DFT results

Os (P63/mmc, hexagonal), freestanding 1.19-nm-thick (10-10)-oriented thin film, 10 atomic layers, both faces Os-terminated and cut 0.79 Å above the next layer, 300 K, current along [1-210] | PBEsol on rescaled r2SCAN geometries (remark: not checked against measurements; functionals differ widely on its moments) | ballistic conductance per width (Fermi level shifted by -0.2 eV) 18.6 G₀/nm | ballistic conductance per width (Fermi level shifted by -0.1 eV) 20.1 G₀/nm | ballistic conductance per width (Fermi level shifted by +0.1 eV) 19.4 G₀/nm | ballistic conductance per width (Fermi level shifted by +0.2 eV) 19.9 G₀/nm
a free-standing (111) film of 3 cation layers cut from rhombohedral (R3) HfO2, indexed on a 5.1 × 5.1 × 5.1 Å cell, bare, faces named by its polarization as cut | one-shot HSE06 on r2SCAN+rVV10 orbitals and geometries (remark: not checked against measurements; the film left that phase as it relaxed, and what it became depends on the search) | excess energy per surface area (mean of both faces, relative to the crystal) 1.023 J/m² | energy relative to the bulk monoclinic (P21/c) phase 679.7 meV per cation
rutile TiO2, (111) film clamped to the lattice of SnO2, space group Cc, the ideal rutile cell's axes a ≤ b | DFT (LDA) (remark: the same calculation in r2SCAN+rVV10 missed its lab check; the cell is polar, so this may be a frozen ferroelectric's response; r2SCAN+rVV10 missed a lab check of how strain shifts anatase's soft mode; undoped rutile TiO2 comes out much too soft) | soft-mode frequency along a 95 cm-1 | soft-mode frequency along b 95 cm-1 | soft-mode frequency along c 93 cm-1 | soft-mode share of the ionic permittivity along a 0.29 | soft-mode share of the ionic permittivity along b 0.29 | soft-mode share of the ionic permittivity along c 0.59
H-Si(110) surface with each top Si atom singly terminated, etch step (*Si)(*SiH)2SiH + CF2(g) → (*Si)(*SiH)SiH-CF2-*SiH (CF2 inserting into the Si-Si chain bond), 1.25 nm² cell | HSE06-D3(BJ)//r2SCAN+rVV10 with a CCSD(T) cluster correction (remark: r2SCAN+rVV10 missed its lab check on barriers) | activation barrier (from the adsorbed state) 0.82 eV | transition-state energy (relative to the separated reactants) 0.70 eV | reverse barrier 2.06 eV | overall barrier (largest rise from any state to a later one) 0.82 eV
amorphous carbon-doped silicon oxide (SiCOH) with a methyl/Si molar ratio of unity (represented by Si22C22O33H66), reaction Si-O + H2 → Si-H + H-O of one molecule with one Si-O bond, at one 1.63 Å bond picked for a low transition state, with the attacked Si bonded to 3 O and 1 C, and the leaving O to 2 Si at an angle of 132° to the bond | PBE0-D3(BJ) on r2SCAN+rVV10 geometries (remark: the glass is a bond-switching model) | calculated gap of the cell at Γ (before the molecule comes) 7.60 eV | calculated gap of the cell at Γ (with the molecule beside it, before it reacts) 7.66 eV | calculated gap of the cell at Γ (at the transition state) 6.71 eV | calculated gap of the cell at Γ (in the product) 7.70 eV
Br-covered Au(111) (0.9 Br atoms per nm² on the terrace), etch step *AuBr + *Br → AuBr2(g) (the Au is an adatom, and takes Br from the terrace), 1.16 nm² cell | rev-vdW-DF2//r2SCAN+rVV10 (remark: not checked against measurements; a higher saddle may lie on the way) | activation barrier 0.03 eV | reverse barrier (from the adsorbed products) 0.39 eV
dried non-crystalline SiO2 with strained, surface-exposed Si and free OH at an areal density of 1.4 nm⁻², C atom (bonded to O and 2 C; one of 2 alike) of intact adsorbed acetylacetone (enol), coverage 0.69 per nm² | r2SCAN ΔSCF on r2SCAN+rVV10 geometries (remark: its lab check passed, but had no case like this; one small patch, and a learned potential made the glass; the surface is metastable, as it has a lower form; at best metastable, as a reacted form is lower; less sure, as electrons probably drifted into a level that the hole pulls down) | core-level C 1s binding energy (from the vacuum level of the adsorbate-free surface, calibrated to one measured line) 293.83 eV
amorphous InGaZnO4 of low density (5.24 g/cm³), Ga atom (bonded to 4 O; 3.37 Å from the defect) at an O vacancy (charge +2; the missing O was bonded to 1 In, 1 Ga and 1 Zn; nearest metals In at 2.3 Å, Zn at 2.4 Å, Ga at 2.8 Å, In at 3.1 Å and Ga at 3.4 Å) | DFT-r2SCAN (remark: such values missed their lab check; a learned potential made the glass) | quadrupole coupling C_Q of ⁷¹Ga 17.9 MHz | field-gradient asymmetry η 0.43
bcc-Mo(110)/fcc-Rh(111) heterostructure, listed from the bottom up, matched at 5:6 surface cells, strained by up to 2.2%, each crystal's close-packed rows turned from the last one's by 19° | DFT-r2SCAN (remark: an idealized interface) | net Bader charge per area of the lower Mo 4.2 e/nm² | net Bader charge per area of the upper Rh -4.2 e/nm²
Ru(0001) (clean surface), dichlorodimethylsilane adsorbed, 1.01 nm² cell | r2SCAN+rVV10 | shortest distance from the molecule's Cl to the surface's Ru 2.61 Å | net Bader charge of the adsorbed molecule 0.01 e
beta-Si3N4 (P63/m, hexagonal), O_{N}–C_{Si} complex, charge 0, spin 1/2, on the N site with 3 Si at a mean 1.73 Å, about Cs symmetry, nucleus: O with 2 Si at 1.64 Å, part of the defect, 2.79 Å from the atom with the most spin | DFT-HSE06 | isotropic ¹⁷O hyperfine coupling a 0.25 MHz | axial ¹⁷O hyperfine coupling b (A∥ = a + 2b) -0.36 MHz | quadrupole coupling eQVzz/h of ¹⁷O -5.66 MHz | field-gradient asymmetry η 0.19 | net spin on the atom (in its Voronoi cell) 0.001 electrons
the aqueous cleavage of the Si-O bond of SiF3-OSi(OH)2F (a cluster model of SiO2) by HF with H3O⁺, 3 further explicit waters, etchant at 1 mol/L, its parts already together, associative path | ωB97M-V/SMD//B3LYP-D4 (remark: this method missed its lab check) | Gibbs energy barrier at 25 °C (largest rise from the reactants or any minimum reached first) 41.1 kJ/mol | log10 of the Eyring rate per bond in s⁻¹ (25 °C, 1 mol/L of preassociated etchant) 5.6